* GeO2 (space group Pbcn): r2SCAN meta-GGA average Bader charge of Ge 2.59 e, average Bader charge of O -1.30 e
* Ca-Cu compound CaCu5 (space group P6/mmm): r2SCAN meta-GGA average Bader charge of Ca 1.40 e, average Bader charge of Cu -0.28 e
* CsCdMnCl6 (space group C2): r2SCAN+U+rVV10 average Bader charge of Cs 0.90 e, average Bader charge of Cd 1.22 e, average Bader charge of Mn 1.62 e, average Bader charge of Cl -0.62 e
* Ba2(BO3)I (space group P-3m1): r2SCAN meta-GGA average Bader charge of Ba 1.58 e, average Bader charge of B 2.39 e, average Bader charge of O -1.59 e, average Bader charge of I -0.77 e
* ordered Hf0.375Zr0.5Ti0.125 (space group Pmm2): r2SCAN meta-GGA average Bader charge of Hf -0.77 e, average Bader charge of Zr 0.61 e, average Bader charge of Ti -0.11 e
* RbAlP2S7 (space group C2): r2SCAN+rVV10 average Bader charge of Rb 0.86 e, average Bader charge of Al 2.37 e, average Bader charge of P 1.61 e, average Bader charge of S -0.92 e
* ScTaRu2 (space group Pmma): r2SCAN meta-GGA average Bader charge of Sc 1.53 e, average Bader charge of Ta 1.27 e, average Bader charge of Ru -1.40 e
* La-Sn compound LaSn3 (space group P6_3/mmc): r2SCAN meta-GGA average Bader charge of La 1.39 e, average Bader charge of Sn -0.46 e
* KNa4Cu3Cl12 (space group Im-3): r2SCAN meta-GGA average Bader charge of K 0.90 e, average Bader charge of Na 0.88 e, average Bader charge of Cu 1.02 e, average Bader charge of Cl -0.62 e
* strontium cobalt oxide (Sr6Co4O13) (space group C2/m): r2SCAN+U average Bader charge of Sr 1.60 e, average Bader charge of Co 1.66 e, average Bader charge of O -1.25 e
* C16H15F3N2S (space group P-1): r2SCAN+rVV10 average Bader charge of C 0.20 e, average Bader charge of H 0.11 e, average Bader charge of N -1.30 e, average Bader charge of S -0.10 e, average Bader charge of F -0.68 e
* Ag-Au-In compound AgAu3In (space group P2_1/m): r2SCAN meta-GGA average Bader charge of Ag 0.19 e, average Bader charge of Au -0.33 e, average Bader charge of In 0.78 e